Computed values

According to PBE, Al2Ca (No. 191) (P-3m1 before relaxation) (remark: doubtful) has an average band velocity magnitude at E_F of 7.689 10⁵ m/s.

According to PBEsol, LaZnSn (Ima2) (-0.8% uniaxial strain along [010]) has a largest Zn–ligand distance in the first coordination shell of 2.673 angstrom.

According to PBEsol, CNNbTa (No. 6) (+1% isotropic strain within the (001) plane) has a lattice parameter a of 5.202 angstrom, a b lattice parameter of 2.881 angstrom, a c-axis lattice parameter of 5.933 angstrom, a D_calc of 11.20 g/cm³, an average nearest-neighbor distance ⟨d_NN⟩ of 2.234 angstrom and a d_min(Nb–first shell) of 2.237 angstrom.

At the MACE-MPA-0 (machine-learned potential) level, Ta4Nb2N3 (C2/m) shows a cell volume per atom of 13.7 Å³ per atom.